Computed values

At the LDA level, AgNa₂O₂Rb (space group Pnnm) shows an atomic volume of 17.7 Å^3/atom.